Calculated properties

With r2SCAN+rVV10, we obtain for a surface Hf atom (bonded to 6 O, and to O of the adsorbate; 1.8 Å below the adsorbate-free surface's top heavy atom; one of 2 alike) beside reacted CO2 (turned into CHO3 (with OH from the slab, on Hf)) on hydroxylated monoclinic HfO2(-111), with 2.3 terminal OH and 2.3 bridging OH per nm² (coverage 0.76 per nm²) (remark: other products may be lower) a shortest bond length Hf-O of 2.07 Å, a longest bond length Hf-O of 2.27 Å and a bond length Hf-O (to the adsorbate) of 2.19 Å.